SnGeSi4 (P3m1, trigonal), Mg(Sn) (next to 1 Ge and 3 Si), 1 out of 6 by MACE-MPA-0 (machine-learned potential) -> energy of substitution 0.50 eV
ordered Ba0.5Ca0.5MgPH (Imma, orthorhombic) by r²SCAN -> average electron effective mass 0.49 m_e
Sr2SbBr (R-3m) by HSE -> theoretical largest energy gap near the Fermi level 1.586 eV, theoretical occupied-unoccupied gap 1.586 eV
Cs2HgI4 (P21), neutral Cs interstitial, 28-atom cell by GGA-PBEsol (remark: doubtful: the moment doesn't fit the electron count, so bands are partly filled on this k-mesh) -> total spin moment ms of the cell 0.750 μB, maximum local spin moment 0.210 μB
Y2Pd2Ga (P4/mbm), (100) surface, 11.2 Å film by HISS (remark: doubtful: it includes the strain energy of another functional's geometry) -> surface energy σ 1.36 J/m2
Ni6BSn2 (Fm-3m), (111) surface, 17.4 Å film by GGA-PBEsol -> work function φ 4.86 eV
ordered MgS0.25Te0.75 (Pmn21, orthorhombic), Au(Mg) (site 3 of 3), 1 out of 16 by GGA-PBEsol -> total spin moment ms of the cell 1 μB, maximum local spin moment 0.194 μB
Ru4IrNi2 (P3m1, trigonal), Pt(Ru) (site 5 of 8), dopant: Pt, 12.5% by GGA-PBEsol -> electronic density of states near the Fermi level (within about 0.4 eV) 1.223 states/eV per atom
In2BiSe4 (Imma), Sb substituting for Se (next to 1 Bi and 3 In), 1 in 16 by WC -> electronic density of states near the Fermi level (within about 0.4 eV) 0.215 states/eV per atom
ordered SrMg0.5Zn0.5 (Fm-3m, cubic) by GGA-PBEsol -> elastic constant C44 19.71 GPa, VRH Poisson's ratio 0.242, polycrystalline P-wave velocity 3.490 km s⁻¹, aggregate shear-wave velocity VS 2.035 km s⁻¹, Debye temperature ΘD from the average sound velocity 212.9 K
Pb2SnSSe2 (P-3m1, trigonal) by HISS (remark: doubtful) -> average electron effective mass 0.14 m_e
CaSc2Cu9 (C2/m, monoclinic) by r²SCAN (remark: doubtful: the k-mesh, or the interpolation on it, may be too coarse) -> electronic density of states near the Fermi level (within about 0.4 eV) 0.572 states/eV per atom